Calculations on 2H-WSe2 (P63/mmc) with Sb on 6.25% of the Se sites (2.0×10²¹ cm⁻³) (bulk layered crystal, periodic array of neutral dopants, at the undoped r2SCAN+rVV10 lattice, no spin-orbit coupling) with LAK on r2SCAN+rVV10 geometries (remark: not checked against measurements) yield a fraction of the conduction band edge state on antimony of 3.0 % and a conduction band edge spin splitting (minority minus majority) of 0.050 eV.